Calculated properties

| Crystal | Symmetry | Case | Theory | Remark | Result | experiment |
|---|---|---|---|---|---|---|
| InAl5P3Sb3 | P3m1 | Zn substituting for In, 1 in 4 | LDA | doubtful: it includes the strain energy of another functional's geometry | energy of substitution -0.5 eV | - |
| Cd2HgSeTe2 | Cmc21 | (010) surface, 7.8 Å film | HSE06 | - | EA 3.9 eV | - |
| monoclinic ordered Mg0.2Cd0.8Se0.2Te0.8 | Cm | (010) face, 4.5 Å film | LDA | doubtful: it includes the strain energy of another functional's geometry | surface energy σ 0.4 J m-2 | - |
| Pt5S4Se6 | P-3m1 | neutral Se vacancy (site 3 of 3), 60-atom cell, from the pure elements | HSE06+D3(BJ) | doubtful: it includes the strain energy of another functional's geometry | formation energy 2.5 eV | - |
| trigonal VMo2CrN4 | P3m1 | - | r²SCAN | - | near-Fermi-level density of states (DOS, window half-width ≈ 0.4 eV) 0.403 states/eV per atom | - |
| Y3AgZn2 | P4/mmm | (101) surface, 13.4 Å film | r²SCAN | - | near-Fermi-level density of states (DOS, window half-width ≈ 0.2 eV) 0.831 states/eV per atom | - |
| orthorhombic V6Cr5Al | Immm | - | mBEEF | doubtful: it includes the strain energy of another functional's geometry | E_f 0.0 eV per atom | - |
| LiLa2SbO6 | P21/c | (010) surface, 5.7 Å film | HSEsol+SOC | - | EA 2.4 eV | - |
| triclinic Au2Cu3AgIn8 | P1 | - | MACE-MPA-0 (machine-learned potential) | - | shear modulus (VRH average) 16.81 GPa; polycrystalline Young's modulus (Hill) 46.18 GPa; maximum phonon frequency at Γ (simulation cell) 160.8 cm^-1; energy of mixing ΔE_mix (reference states: AuAg2In4 and AuCu2In4, both in space group C2/m) 8.196 meV atom⁻¹; ν_VRH 0.374; polycrystalline longitudinal sound velocity 3.064 km/s | - |
| cubic Y4Sb3Bi | Pm-3m | selenium substitutional on bismuth, 1 in 4 | MACE-MPA-0 (machine-learned potential) | - | energy of substitution -2.0 eV | - |
| scheelite-type BaWO4 | - | - | G0W0+BSE | - | exciton binding energy (lowest direct state) 2.046 eV; lowest optically allowed excitonic transition energy 5.723 eV; refractive index n at 589 nm with electron-hole interaction 1.851 | refractive index 1.84 (tetragonal, at 1064 nm) |
| monoclinic MoGaO3 | C2/c | (001) face, 7.8 Å film | r²SCAN | not the ground state; doubtful | highest spin magnetic moment among all atomic sites 1.886 μB | - |